First-principles data

Calculations on C4SiTa2W (#156) (+0.8% biaxial strain in the (0001) plane) with hybrid DFT (HSE06) yield a lowest zone-centre optic mode frequency (negative when imaginary) of 59.28 cm-1.
With PET-OMAD-S (machine-learned potential), we obtain for rock-salt thallous chloride (remark: without LO-TO splitting) a maximum zone-center phonon frequency (no LO-TO splitting) of 79 cm-1. As measured, TlCl (Pm-3m) has a zone-centre TO phonon of 63 cm⁻¹ (infrared reflectivity oscillator fit).
With DFT (PBEsol), we obtain for CClO2Sn (#12) (remark: doubtful) an effective mass of electrons of 3.48 m₀.
Calculations on Sr3Zn3BiAs2H3 (R3) (at 10 GPa) with mBEEF yield a calculated minimum direct energy gap of 1.579 eV.
With DFT (PBEsol), we obtain for Cu2LaSb2Zr (#164) a C44 of 70.65 GPa, an orientationally averaged unscreened plasma frequency of 2.967 eV, an intraband plasma energy for polarisation parallel to the basal plane of 2.881 eV, a free-carrier plasma energy in the c direction of 3.134 eV, an orientation-averaged ρλ product of 24.16 10⁻¹⁶ Ω m² and a basal-plane ρλ of 25.83 10⁻¹⁶ Ω m².
Calculations on SnTi2 (#189) with optPBE-vdW yield a formation energy of -0.15 eV atom⁻¹.
Calculations on BrC2KN2 (#12) with AFQMC yield an energy of cohesion of 4.433 eV atom⁻¹.
With BEEF-vdW, we obtain for AgLaPd2Pt2 (#44) a cell volume per atom of 19.3 Å³/atom.